DFT results

compound; case; theory; remark; result
perovskite SrTiO3 with 1 Ca substituting for Ti and 1 O vacancy per 4 formula units; most stable arrangement identified, unstressed, Cm (No. 8), pseudo-cubic frame a ≤ b ≤ c, mechanically clamped monodomain at 0 K; DFT (PBEsol); "the same calculation in r2SCAN+rVV10 missed its lab check; the perovskite cell is partly reconstructed; the cell is polar, so this may be a frozen ferroelectric's response; omits the quantum motion that keeps real SrTiO3 non-polar"; "permittivity between fields of ±1 MV/cm (along b) 58.5; polarization induced by 1 MV/cm (along b, in the stiffer sense) 4.57 μC/cm²; energy density stored at 1 MV/cm (along b, in the stiffer sense) 2.16 J/cm³; polarization induced by 1 MV/cm (along b, in the softer sense) 5.62 μC/cm²; energy density stored at 1 MV/cm (along b, in the softer sense) 2.80 J/cm³"
perovskite LaScO3; (001) film at -2% biaxial strain, space group P21/m, pseudocubic axes a ≤ b, single domain at 0 K and fixed strain; r²SCAN+rVV10 with PBEsol's Born charges and ε∞; not checked against measurements; "permittivity between fields of ±1 MV/cm (normal to the film) 32.0; polarization induced by 1 MV/cm (normal to the film) 2.74 μC/cm²; energy density stored at 1 MV/cm (normal to the film) 1.37 J/cm³"
rutile TiO2 with 2 Ti replaced by La and 1 oxygen vacancy in a supercell of 8 formula units; minimum-energy arrangement among those tried, (110) film, biaxial in-plane strain = -2%, P1, ideal rutile coordinate system with a ≤ b, monodomain, strain clamped, T = 0 K; DFT (PBEsol); "the same calculation in r2SCAN+rVV10 missed its lab check; the rutile cell is probably only metastable; the rutile cell is partly reconstructed; for one orientation of the dopants; undoped rutile TiO2 comes out much too soft"; "permittivity between fields of ±1 MV/cm (normal to the film) 13.9; polarization induced by 1 MV/cm (normal to the film, in the stiffer sense) 1.13 μC/cm²; energy density stored at 1 MV/cm (normal to the film, in the stiffer sense) 0.56 J/cm³"
TiO2 with a rutile-type crystal structure; (110) film clamped to the lattice of MoO2, space group Imma, the ideal rutile cell's axes a ≤ b, single domain at 0 K and fixed strain; DFT (PBEsol); "the same calculation in r2SCAN+rVV10 missed its lab check; undoped rutile TiO2 comes out much too soft"; "permittivity between fields of ±1 MV/cm (normal to the film) 80.7; polarization induced by 1 MV/cm (normal to the film) 7.06 μC/cm²; energy density stored at 1 MV/cm (normal to the film) 3.46 J/cm³"
TiO2 with a rutile-type crystal structure; (100) film at -2% biaxial strain, space group Pnnm, the ideal rutile cell's axes, single domain at 0 K and fixed strain; DFT-LDA; "the same calculation in r2SCAN+rVV10 missed its lab check; undoped rutile TiO2 comes out much too soft"; "permittivity between fields of ±1 MV/cm (normal to the film) 160; polarization induced by 1 MV/cm (normal to the film) 14.04 μC/cm²; energy density stored at 1 MV/cm (normal to the film) 6.62 J/cm³"
rutile TiO2 with 1 Pb for Ti and 1 O vacancy in 8 formula units; lowest arrangement found, stress-free, space group Cm, the ideal rutile cell's axes a ≤ b, single domain at 0 K and fixed strain; r²SCAN+rVV10 with PBEsol's Born charges and ε∞; "this method missed its lab check; the rutile cell is partly reconstructed; the cell is polar, so this may be a frozen ferroelectric's response; undoped rutile TiO2 comes out much too soft"; "permittivity between fields of ±1 MV/cm (along c) 58.0; polarization induced by 1 MV/cm (along c, in the stiffer sense) 4.85 μC/cm²; energy density stored at 1 MV/cm (along c, in the stiffer sense) 2.36 J/cm³; polarization induced by 1 MV/cm (along c, in the softer sense) 5.25 μC/cm²; energy density stored at 1 MV/cm (along c, in the softer sense) 2.64 J/cm³"
perovskite SrTiO3; (111) film at -2% biaxial strain, space group P-1, pseudocubic axes a ≤ b ≤ c, single domain at 0 K and fixed strain; DFT-LDA; "the same calculation in r2SCAN+rVV10 missed its lab check; omits the quantum motion that keeps real SrTiO3 non-polar"; "permittivity between fields of ±1 MV/cm (normal to the film) 175; polarization induced by 1 MV/cm (normal to the film) 15.43 μC/cm²; energy density stored at 1 MV/cm (normal to the film) 6.90 J/cm³"
perovskite (SrHfO3)_8 cell with Hf occupying 1 of the Sr positions and 1 more left vacant; lowest arrangement found, stress-free, space group Pmm2, pseudocubic axes a ≤ b ≤ c, single domain at 0 K and fixed strain; r²SCAN+rVV10 with PBEsol's Born charges and ε∞; not checked against measurements; "permittivity between fields of ±1 MV/cm (along a) 30.0; polarization induced by 1 MV/cm (along a) 2.57 μC/cm²; energy density stored at 1 MV/cm (along a) 1.28 J/cm³"